DFT results

| compound | symmetry | case | theory | calculated bandgap [eV] |
|---|---|---|---|---|
| ordered CoGe0.5Si0.5 | P21, #4 | - | HSEsol | 0.0 |
| YSc2Ga3N6 | P3m1, #156 | - | PBEsol | 0.7 |
| ordered Sr0.5Ca0.5TiO3 | Fm-3m, #225 | - | LDA+U | 2.1 |
| Na2AgSn | P63/mmc, #194 | ε_[0001] = +0.75%, uniaxial | PBE | 0.0 |